Formula	Case	Theory	Remark	q_Bader of the reacting Ru atom at the transition state [e]	q_Bader of the reacting C atom at the transition state [e]	q_Bader of the reacting H atom at the transition state [e]
pristine Ru(0001)	reaction IiPr → C9H15N2* + H* (by C-H scission; IiPr = 1,3-diisopropylimidazol-2-ylidene), simulation cell cross-section 1.01 nm²	r²SCAN+rVV10	crowded by its periodic images	0.08	-0.17	-0.04